the reaction Zn(C2H5)(hfac)* → Zn(hfac)* + C2H5* on Cu(111), hfac: hexafluoroacetylacetonate by RPBE//rev-vdW-DF2 (remark: this method puts whole depositions too far uphill) => ΔE of reaction with adsorbates at infinite separation -0.39 eV
dissociation of adsorbed CH₃N(CH₂)CH₃ into adsorbed N(CH₃)₂ and CH₂ on the Al-terminated Al₃Ta(110) surface by optB88-vdW//rev-vdW-DF2 (remark: not checked against measurements) => ΔE of reaction with adsorbates at infinite separation -0.42 eV
surface reaction COOH_ads → CO_ads + OH_ads at the N/Ti-terminated (100) surface of TiN by optB88-vdW//rev-vdW-DF2 (remark: not checked against measurements) => ΔE of reaction with adsorbates at infinite separation -0.48 eV
SiClI_ads → SiI_ads + Cl_ads on silicon-terminated TiSi₂(111) with the C54 structure by r2SCAN+rVV10//rev-vdW-DF2 (remark: not checked against measurements) => ΔE of reaction with adsorbates at infinite separation 0.12 eV
Si-rich a-SiN:H with 13 at.% H (Si₅₂N₅₆H₁₆ model), reaction Si-N + HF → Si-F + H-N of one molecule with one Si-N bond, at one 1.71 Å bond picked as typical, with the attacked Si bonded to 1 H and 3 N, and the leaving N to 3 Si at angles of 115° and 118° to the bond by r2SCAN+rVV10 (remark: this method missed its lab check on reaction energies; the glass is a bond-switching model; the attacked bond doesn't fully break) => overall reaction energy from the free gas molecule and guest-free glass to the product (negative if downhill) 0.76 eV
bare (0001) face of ruthenium, reaction Mo(cht)(CO)3 → Mo(cht)(CO)2* + CO* (Mo(cht)(CO)3 = tricarbonyl(cycloheptatriene)molybdenum), 1.01 nm² cell by r2SCAN+rVV10 (remark: not checked against measurements) => energy of the adsorbed products relative to the separated reactants -4.97 eV
elementary step AlBr₃* → AlBr₂* + Br* at the Al/Sc-terminated (111) surface of Al₃Sc by optB88-vdW//rev-vdW-DF2 (remark: this method puts whole depositions too far uphill) => ΔE of reaction with adsorbates at infinite separation -0.19 eV
dissociation of SiBr₂N(CH₃)₂* into SiBrN(CH₃)₂* and Br* on Si-terminated hexagonal MoSi₂(10-11) by optB88-vdW//rev-vdW-DF2 (remark: not checked against measurements; the surface itself rearranges) => ΔE of reaction with adsorbates at infinite separation -0.69 eV